crystal, symmetry, case, theory, remark, "E_ads(dissociated CH4, adjacent fragments, MLIP//MLIP) [eV]"
CuZn32Se32, "R3m, No. 160", (01-12) facet, "PET-MAD, on structures that it relaxed and DFT didn't", "on the first side of (01−12), C next to Cu, H to Cu and Zn", 1.03